Relaxed structures from a DFT study of the gas-phase ligand exchange TaH2(CH3O)3 + BH3 → TaH3(CH3O)2 + BH2OCH3

They can include metastable forms and fragments. Learned potentials proposed many of the starting structures.

The reactants' complex (1 B, 3 C, 14 H, 3 O and 1 Ta atoms, singlet), relaxed in ωB97X-D3(BJ):
22
pbc="F F F"
Ta 0.237 0.248 -0.428
C 1.332 -2.464 -1.732
H 0.969 -2.577 -2.766
H 2.406 -2.705 -1.698
H 0.776 -3.163 -1.087
O 1.134 -1.142 -1.305
C -1.932 1.27 1.679
H -2.854 1.386 1.088
H -2.023 0.356 2.288
H -1.817 2.14 2.346
O -0.821 1.182 0.825
C 2.182 2.245 0.922
H 2.96 1.906 1.625
H 2.596 3.057 0.304
H 1.317 2.628 1.491
O 1.794 1.174 0.093
H -1.509 -0.433 -1.196
H -0.202 1.184 -1.845
B -1.659 -1.379 -0.371
H -1.569 -2.435 -0.941
H -0.66 -1.284 0.434
H -2.658 -1.196 0.273
